First-principles data

crystal & case & functional & remark & share of the named motion in the band [%] \\
\hline
Si(100)-(2×1) with the dangling bond of each dimer atom saturated by H & band of the rock of CH3 bonded to C (mixed with the C-C stretch of CH3 bonded to C; rock of CH2 bonded to C and N; the higher in wavenumber of 2 such; 7 modes per cell) at the reacting site after the step Si-H* + Hf(NEt2)4 → Si-Hf(NEt2)3* + HNEt2, cell area 1.2 nm² & r²SCAN+rVV10 & the product may have lower forms & 50 \\